At the derived from HSE06, and from the study of doping limits (r2SCAN+rVV10, against HSE06's band edges) level, ordered Mg0.8Cd0.2Se (Cmc21, #36) shows an energy span from the hole-doping limit to the electron-doping limit of 3.07 eV. At the derived from HSE06, and from the study of doping limits (r2SCAN, against HSE06's band edges) level, ordered InSb0.125As0.875 (F-43m, #216) shows an energy span from the hole-doping limit to the electron-doping limit of 1.99 eV. At the derived from HSE06+D3, and from the study of doping limits (r2SCAN, against HSE06's band edges) level, Ga2SiTe (I-42d, #122) shows an energy span from the hole-doping limit to the electron-doping limit of 0.82 eV. At the derived from HSE06, and from the study of doping limits (r2SCAN+rVV10, against HSE06's band edges) level, GeSeS (P21/c, #14) shows an energy span from the hole-doping limit to the electron-doping limit of 3.14 eV. According to derived from HSE06, and from the study of doping limits (r2SCAN+rVV10, against HSE06's band edges), CuInSnSe4 (I-4) has an energy span from the hole-doping limit to the electron-doping limit of 0.69 eV. According to derived from HSE06, and from the study of doping limits (r2SCAN+rVV10, against HSE06's band edges), CuCd2InS4 (I-42m) has an energy span from the hole-doping limit to the electron-doping limit of 0.83 eV. At the derived from HSE06, and from the study of doping limits (r2SCAN+rVV10, against HSE06's band edges) level, SnHgAg2Te2Se2 (C2, #5) shows an energy span from the hole-doping limit to the electron-doping limit of 0.37 eV. At the derived from HSE06, and from the study of doping limits (r2SCAN, against HSE06's band edges) level, Cu2InGaTe4 (I-4) shows an energy span from the hole-doping limit to the electron-doping limit of 1.02 eV. According to derived from HSE06, and from the study of doping limits (r2SCAN+rVV10, against HSE06's band edges), ordered Mg0.25Hg0.75S (I-42m, #121) has an energy span from the hole-doping limit to the electron-doping limit of 1.42 eV. According to derived from HSE06, and from the study of doping limits (r2SCAN+rVV10, against HSE06's band edges), AgGe2Te3 (P-1, #2) has an energy span from the hole-doping limit to the electron-doping limit of 0.08 eV. According to derived from HSE06, and from the study of doping limits (r2SCAN, against HSE06's band edges), Sc4YLa3O12 (Pm, #6) has an energy span from the hole-doping limit to the electron-doping limit of 4.60 eV. At the derived from HSE06, and from the study of doping limits (r2SCAN+rVV10, against HSE06's band edges) level, ordered AgIn0.5Ga0.5Te2 (I-4, #82) shows an energy span from the hole-doping limit to the electron-doping limit of 0.88 eV. At the derived from HSE06, and from the study of doping limits (r2SCAN+rVV10, against HSE06's band edges) level, PdSe2O5 (C2/c, #15) shows an energy span from the hole-doping limit to the electron-doping limit of 2.75 eV. At the derived from HSE06, and from the study of doping limits (r2SCAN+rVV10, against HSE06's band edges) level, Cu2SiSe3 (Cc, #9) shows an energy span from the hole-doping limit to the electron-doping limit of 1.17 eV. According to derived from HSE06, and from the study of doping limits (r2SCAN+rVV10, against HSE06's band edges), HgCu2GeTe2Se2 (C2, #5) has an energy span from the hole-doping limit to the electron-doping limit of 0.52 eV. At the derived from HSE06, and from the study of doping limits (r2SCAN, against HSE06's band edges) level, CuAl2AsSe2 (I-4m2) shows an energy span from the hole-doping limit to the electron-doping limit of 0.94 eV.